crystal  space group  case  method  remark  result
MgAu₆  P4/mmm, No. 123  -  WC  -  electronic density of states near the Fermi level (within about 0.4 eV) 0.284 states/eV per atom
NbPt₂  Immm, No. 71  Pt-site Pb, 1/18 substitution  DFT (r2SCAN)  -  substitutional energy 2.15 eV
(100) BaIrRhP₂ surface  I4̄m2, No. 119  t_film = 5.9 Å  r2SCAN+SOC  -  electronic density of states near the Fermi level (within about 0.2 eV) 0.508 states/eV per atom
Ti₃Sn₁₂S₁₅P₂Se₁₃  Cm, No. 8  two widely spaced dopants  HSE06+D3(BJ)  -  calculated largest spacing between adjacent energy levels near the Fermi level 0.552 eV; calculated HOMO-LUMO energy gap ΔEHL 0.000 eV
Ti2Co7  Fmmm  (001) surface, 5.8 Å film  DFT-PBEsol  doubtful  average nearest-neighbor distance 2.388 angstrom; separation of the film's two opposite outermost atomic planes 4.027 angstrom; shortest interatomic distance 2.192 angstrom
wurtzite-stannite Cu₂CdSiS₄  -  Cu-site Se, 1/8 substitution  DFT (LDA)  doubtful: the moment doesn't fit the electron count, so bands are partly filled on this k-mesh  total magnetic moment per cell 0.798 Bohr magnetons; maximum atom-resolved spin moment 0.124 Bohr magnetons
stannite Cu₂CdSnTe₄  -  Cd-site Se, 1/4 substitution  optB88-vdW  doubtful: it includes the strain energy of another functional's geometry  substitutional energy 1.92 eV
Ta₄NbMo₅  P4/mmm, No. 123  -  r2SCAN+D3(BJ)-ATM+SOC  doubtful: it includes the strain energy of another functional's geometry  formation energy -0.19 eV/atom
ScZr₃Ru₄  R3̄m, No. 166  -  hybrid DFT (HSE06)  -  electronic density of states near the Fermi level (within about 0.4 eV) 0.233 states/eV per atom
SrCaAl₂O₅  Cm, No. 8  -  hybrid DFT (HSE06)  doubtful: the cell and its end members may not have kept one structure  ΔH_mix relative to Ca₂Al₂O₅ (Ima2) and Sr₂Al₂O₅ (Ima2) 13.07 meV atom⁻¹
Ga3Al3NAs5  Pm  neutral Ga-on-Al antisite (next to 1 N), 24-atom cell  DFT-PBEsol  -  electronic density of states near the Fermi level (within about 0.4 eV) 0.035 states/eV per atom
YbNiAl  P-62m  (10-10) surface, 5.7 Å film  r2SCAN+rVV10  doubtful  electronic density of states near the Fermi level (within about 0.2 eV) 1.891 states/eV per atom